Calculated properties

ScKSe2 (#160) by B3LYP -> theoretical minimum direct band gap 2.976 eV
Sc6Al2CN (#225), +1.2% strain applied along the [111] axis by DFT (PBEsol) -> average volume per atom 17.4 A^3/atom
ordered K2S0.5Se0.5 (#123) by DFT (r2SCAN) (remark: doubtful: two programs disagree under PBEsol) -> Tr(κ_L)/3 at 300 K 2.662 W/mK, phonon thermal conductivity perpendicular to the c-axis at 300 K 2.772 W/mK
TaNi2As2 (#164) by DFT (PBEsol) -> bulk resistivity × MFP, c direction 11.50 10⁻¹⁶ Ω m²